Simulation summary

crystal & space group & method & result \\
\hline
La$_3$ZnO$_6$ & #36 & HSE06 & theoretical minimum vertical gap between the valence and conduction bands 0.86 eV \\
IrPSe & #61 & HSE06 & theoretical minimum vertical gap between the valence and conduction bands 2.40 eV; theoretical fundamental gap including spin–orbit effects 2.31 eV; theoretical lowest direct bandgap including spin-orbit interaction 2.36 eV \\
Na$_2$HgPdF$_8$ & #10 & r²SCAN & theoretical minimum vertical gap between the valence and conduction bands 2.33 eV; theoretical fundamental gap including spin–orbit effects 2.17 eV \\
RbAgCdCl$_4$ & #11 & HSE06 & theoretical minimum vertical gap between the valence and conduction bands 3.81 eV; theoretical fundamental gap including spin–orbit effects 3.76 eV \\
AgCrUS$_4$ & #74 & HSE06 & theoretical minimum vertical gap between the valence and conduction bands 1.33 eV \\
SbSCl & Pnma & HSE06 & theoretical minimum vertical gap between the valence and conduction bands 2.51 eV; theoretical fundamental gap including spin–orbit effects 2.21 eV; theoretical lowest direct bandgap including spin-orbit interaction 2.40 eV \\
Ag2HfF6 & P42/mnm & HSE06 & theoretical minimum vertical gap between the valence and conduction bands 4.31 eV; theoretical fundamental gap including spin–orbit effects 4.23 eV; theoretical lowest direct bandgap including spin-orbit interaction 4.23 eV \\
TlHgMnCl$_5$ & #15 & r2SCAN+U+rVV10 & theoretical minimum vertical gap between the valence and conduction bands 2.52 eV; theoretical fundamental gap including spin–orbit effects 2.37 eV \\